Crystal & Case & Functional & Remark & Result \\
\hline
RuAl film grown by thermal ALD from successive RuCl₄, Al(CH₃)₃ and H₂ exposures, in that order, on Al-terminated RuAl(100) & doses: 10 Pa for 2 s then 100 Pa for 10 s then 100 Pa for 10 s, with 5 s purges & a mean-field microkinetic model on optB88-vdW//rev-vdW-DF2 (worse than guessing on published processes) & this model missed its lab check; growth from the precursor alone may be false; saturation is unsure, as dense layers rebuild the surface; self-limited growth, off the film's composition & net Al atom uptake per ALD cycle at 200 °C 0.00 atoms/nm²; net Ru atom uptake per ALD cycle at 200 °C 3.5 atoms/nm² \\
Al$_{3}$Ti film grown by thermal ALD from successive TiF$_{4}$, AlI$_{3}$ and H$_{2}$ exposures, in that order, on Al-terminated Al$_{3}$Ti(110) & doses: 10 Pa for 2 s then 100 Pa for 10 s then 100 Pa for 10 s, with 5 s purges & a mean-field microkinetic model on rev-vdW-DF2 (worse than guessing on published processes) & this model missed its lab check; etching; that may be false, as this functional puts deposition too far uphill; the outcome rests on a by-product's vapour pressure, which is very unsure & net Al atom uptake per ALD cycle at 300 °C -1.4 atoms/nm²; net Ti atom uptake per ALD cycle at 300 °C -0.46 atoms/nm² \\